First-principles data

Task: estimate the hybrid DFT (HSE06) result for V(Ag)^0 in LaAgGa6 [#123] (pure-element reservoirs, 32-atom supercell) (remark: doubtful: it includes the strain energy of another functional's geometry).
Answer: E_form 0.16 eV

Task: estimate the hybrid DFT (HSE06) result for V(Ir)^0 (next to 3 Ca and 6 Sn) in CaIrSn [#157] (pure-element reservoirs, 27-atom supercell) (remark: doubtful: it includes the strain energy of another functional's geometry).
Answer: E_form 2.00 eV